DFT results

Na₃PoF [Pm3̄m] by r²SCAN shifted to the HSE06 gap + spin-orbit coupling → coefficient of direct absorption for 589 nm light 2.5 per μm, maximum theoretical PV efficiency for a 0.5-micrometer-thick absorber (direct absorption only) 20.5 %
cubic perovskite strontium germanate by r²SCAN shifted to the HSE06 gap → coefficient of direct absorption for 589 nm light 0.00 per μm, maximum theoretical PV efficiency for a 0.5-micrometer-thick absorber (direct absorption only) 5.4 %
ZrRuIrAl [F4̄3m] by r²SCAN shifted to the HSE06 gap → coefficient of direct absorption for 589 nm light 64 per μm, maximum theoretical PV efficiency for a 0.5-micrometer-thick absorber (direct absorption only) 22.1 %
CeNH [F4̄3m] by r²SCAN shifted to the HSE06 gap → coefficient of direct absorption for 589 nm light 0.00 per μm, maximum theoretical PV efficiency for a 0.5-micrometer-thick absorber (direct absorption only) 8.3 %